DFT results

| crystal | case | functional | remark | result |
|---|---|---|---|---|
| (V_N + H) near the interface of GaN(1-100) with overlying SiO2 | 0.5 Å into the GaN from interface 1 | TASK | one site in one model; the passivant doesn't stay bonded at the defect; the same calculation in HSE06 missed its lab check | ε(0/-1) − E_VBM, GaN 3.07 eV |
| near-interface interstitial H atom in the Si3N4-on-GaN(1-100) stack | 5.8 Å into the GaN from interface 2, bonded to 1 Ga + 1 N at charge +1, bonded to 3 Ga at charge -1 | TASK | one site in one model; the same calculation in HSE06 missed its lab check | ε(+1/-1) − E_VBM, GaN 2.36 eV |
| an N vacancy near the interface of Al2SiO5 on GaN(0001) | 0.8 Å into the GaN from interface 2, the N face, (000-1), of GaN against Al2SiO5 | r2SCAN meta-GGA | one site in one model; a metastable level in HSE06; includes a wider rearrangement of the stack; the same calculation in HSE06 missed its lab check | ε(+3/+2) − E_VBM, GaN 0.19 eV; ε(+2/+1) − E_VBM, GaN 0.16 eV |
| near-interface interstitial O atom in the HfO2-on-GaN(0001) stack | 1.0 Å into the amorphous HfO2 from interface 1, the Ga face, (0001), of GaN against HfO2, bonded to 2 Ga + 1 N at charge +2, bonded to 1 Ga + 2 Hf at charge -2 | HISS | one site in one model; the defect moves or rebonds away from this site; its depth differs with its charge; the same calculation in HSE06 missed its lab check | ε(+2/0) − E_VBM, GaN 0.92 eV |